formula  symmetry  system  theory  remark  E_vac − E_VBM [eV]
(010)-oriented Ag2Zn2TeO6 surface  #12  9.2 Å film  mBEEF  -  5.37
(010)-oriented PbSn2Te3 surface  #71  6.3 Å film  SCAN+rVV10  -  4.20
MgFeF4  C2/c  (001) surface, 5.3 Å film  r²SCAN+rVV10  -  4.42
(100)-oriented BaCdBiF surface  #129  4.6 Å film  GAM  -  3.20
Bi2Sb3GaTe9  #8  2D sheet, 2 layers  r²SCAN+D3(BJ)  doubtful  5.11
(010)-oriented Al5PAsSb3 surface  #44  8.4 Å film  LDA  -  5.02
(110)-oriented CsUAuSe3 surface  #63  12.0 Å film  r²SCAN  -  4.58
InAl2Sb3  C2  (100) surface, 6.7 Å film  r²SCAN  -  5.02